Simulation summary

* B4 zinc oxide, Mo incorporated on the Zn sublattice, charge +2, spin 1, about C3v symmetry, nucleus: O with 3 Zn at 2.03 Å and 1 Mo at 2.08 Å, 2.08 Å from the atom with the most spin: r²SCAN on HSE06 geometries (remark: in a test radical the isotropic part was over 25% off the all-electron value) isotropic ¹⁷O hyperfine coupling a -5.40 MHz, axial ¹⁷O hyperfine coupling b (A∥ = a + 2b) 2.81 MHz
* ferroelectric orthorhombic hafnium oxide, La incorporated on the Hf sublattice neighboring La incorporated on the Hf sublattice, charge -1, spin 1/2, about C1 symmetry, nucleus: O with 2 Hf at 1.99 to 2.13 Å, 1 O at 2.25 Å and 1 La at 2.58 Å, 2.25 Å from the atom with the most spin: DFT-HSE06 (remark: this charge is never the stable one; the defect's images may have set the spin's place; the electron may be partly the host's own) isotropic ¹⁷O hyperfine coupling a -49.1 MHz, axial ¹⁷O hyperfine coupling b (A∥ = a + 2b) -68.3 MHz, quadrupole coupling eQVzz/h of ¹⁷O -7.20 MHz, field-gradient asymmetry η 0.48, net spin on the atom (in its Voronoi cell) 0.424 electrons, net s spin on the atom (in its PAW sphere) 0.009 electrons